Simulation summary

crystal  space group  theory  average volume per atom [Å^3/atom]
Cl6 Cs1 Rb1 Zr1  F-43m  PBE  33.1